Computed values

## amorphous phase of InGaZnO4 (270 K/ps quench), Ga atom (neighbours O at 1.77, 1.85, 1.89 and 1.91 Å; nearest metal Ga at 2.98 Å; 2.09 Å from the defect) at an O vacancy (charge +2; the missing O was bonded to 1 In and 2 Ga; nearest metals Ga at 1.6 Å, Ga at 2.1 Å, In at 2.3 Å, In at 3.3 Å and Zn at 3.6 Å)
r2SCAN meta-GGA results
remark: such values missed their lab check; a learned potential made the glass; includes a lasting rearrangement of the glass
⁷¹Ga quadrupolar coupling constant C_Q: -28.6 MHz
asymmetry parameter η of the electric field gradient tensor: 0.67